Simulation summary

compound	space group	system	theory	computed bandgap energy [eV]	experiment
Cu2CaAs2	P-3m1, No. 164	fixed CaMn2As2 cell	HSE06	0.00	-
Ag2Li4La	I4/mmm, No. 139	fixed LaPd4Ag2 cell	r2SCAN	0.00	-
Cs2KInCl4	P2/m	-	DSH+SOC	5.49	-
AgAlSe2	P-4m2	-	HISS	2.32	AgAlSe2 (chalcopyrite, I-42d): band gap = 2.55 eV
PbB2S3F2	P31m, No. 157	-	DD-PBE0+SOC	3.83	-
B2NP	P-4m2	at 2 GPa	DD-RSH-CAM	2.15	-
Cu3InY2O6	C2/m, No. 12	-	HSE06	3.23	-
AlCuIr2	P4mm, No. 99	fixed Ag2CuAl cell	HSE06	0.00	-
Al5N2P2As	Imm2, No. 44	-	HISS	2.17	-
TaCu3S2Te2	Cmm2, No. 35	ε_[010] = +3%, uniaxial	r2SCAN	1.35	-
Li12Bi3Sb	Pm-3m	-	TASK	1.61	-
SrGe2 (strontium digermanide)	R-3m, No. 166	-	HSE06	0.00	-
GaPtZr	P6_3/mmc, No. 194	ε_[11-20] = -0.75%, uniaxial	LDA	0.00	-
YSH	P63/mmc	-1% biaxial strain in the (11-20) plane	SCAN0	3.84	-
TaZrTiSe6	P3m1, No. 156	(0001) in-plane biaxial strain of +1.5%	LDA	0.00	-
Al3Pt2	P-3m1, No. 164	-	HSE06	0.00	-